First-principles data

formula  space group  functional  result
HgKO₉P₃  P2₁2₁2₁, No. 19  r²SCAN  electrons per atom (filled shells, K 3p) 6.0; band centre from the valence band top (filled shells, K 3p) -10.29 eV; electrons per atom (filled shells, Hg 5d) 9.9; band centre from the valence band top (filled shells, Hg 5d) -3.94 eV; electrons per atom (filled shells, P 3p) 1.1; band centre from the valence band top (filled shells, P 3p) -5.62 eV
HfRh₆Zr  P4/mmm, No. 123  r²SCAN  electrons per atom (filled shells, Hf 5d) 2.9; band centre from the Fermi level (filled shells, Hf 5d) -2.96 eV; electrons per atom (filled shells, Zr 4d) 2.9; band centre from the Fermi level (filled shells, Zr 4d) -2.84 eV; electrons per atom (filled shells, Rh 4d) 8.2; band centre from the Fermi level (filled shells, Rh 4d) -2.62 eV